Nb12AlSiSb2 (Fm-3) was studied in r²SCAN, where its logarithmic average phonon frequency ω_log in r2SCAN equals 17.7 meV, its intrinsic London penetration depth calculated with r²SCAN equals 106 nm, its ξ_0 (clean limit, r2SCAN) equals 7 nm, its relative spread of the superconducting gap Δ_k across the Fermi surface in r2SCAN equals 35 % and its λ⟨ω²⟩ (r2SCAN) equals 454 meV².
cubic Laves phase LaAl2 (Fd-3m) was studied in r²SCAN, where its logarithmic average phonon frequency ω_log in r2SCAN equals 15.5 meV, its intrinsic London penetration depth calculated with r²SCAN equals 67 nm, its ξ_0 (clean limit, r2SCAN) equals 120 nm, its relative spread of the superconducting gap Δ_k across the Fermi surface in r2SCAN equals 21 % and its λ⟨ω²⟩ (r2SCAN) equals 239 meV².
Within r²SCAN, Li3MgPb4 (Im-3m) is found to have a logarithmic average phonon frequency ω_log in r2SCAN of 5.3 meV, an intrinsic London penetration depth calculated with r²SCAN of 32 nm, a ξ_0 (clean limit, r2SCAN) of 291 nm, a relative spread of the superconducting gap Δ_k across the Fermi surface in r2SCAN of 30 % and a λ⟨ω²⟩ (r2SCAN) of 91 meV².
Within r²SCAN, Ag3Ga (Pmmn) is found to have a logarithmic average phonon frequency ω_log in r2SCAN of 9.0 meV, an intrinsic London penetration depth calculated with r²SCAN of 31 nm, a ξ_0 (clean limit, r2SCAN) of 1715 nm and a λ⟨ω²⟩ (r2SCAN) of 61 meV².
Within r²SCAN, Sc6TlPbC2 (Fm-3m) is found to have a logarithmic average phonon frequency ω_log in r2SCAN of 30.3 meV and an electron–phonon coupling constant times mean square phonon energy of 179 meV².
YRu2Si2 (I4/mmm) was studied in r²SCAN, where its logarithmic average phonon frequency ω_log in r2SCAN equals 21.3 meV and its λ⟨ω²⟩ (r2SCAN) equals 213 meV².
CaIrAl (Cmcm) was studied in r²SCAN, where its logarithmic average phonon frequency ω_log in r2SCAN equals 12.7 meV, its intrinsic London penetration depth calculated with r²SCAN equals 47 nm, its ξ_0 (clean limit, r2SCAN) equals 4385 nm and its λ⟨ω²⟩ (r2SCAN) equals 128 meV².
ScMg6In3B8 (P-6m2) was studied in r²SCAN, where its logarithmic average phonon frequency ω_log in r2SCAN equals 25.2 meV, its intrinsic London penetration depth calculated with r²SCAN equals 41 nm, its ξ_0 (clean limit, r2SCAN) equals 531 nm, its relative spread of the superconducting gap Δ_k across the Fermi surface in r2SCAN equals 597 % and its λ⟨ω²⟩ (r2SCAN) equals 1125 meV².